* α-cristobalite SiO2(101) with 4.9 single silanols per nm², band of the torsion of OH bonded to Si (mixed with the Si-O stretch of OH bonded to Hf and Si; one mode per cell) at the reacting site after the step O-Hf(OMe)3* → O-HfH(OMe)2* + H2C=O (earlier: Hf(OMe)4 monomer binds at O-H and loses OMe as MeOH), 1.6 nm² cell: r²SCAN+rVV10 (remark: such values missed their lab check in r2SCAN+rVV10; the product may have lower forms) harmonic wavenumber 850 1/cm, harmonic frequency ω of the deuterated analog (D for H) 603 1/cm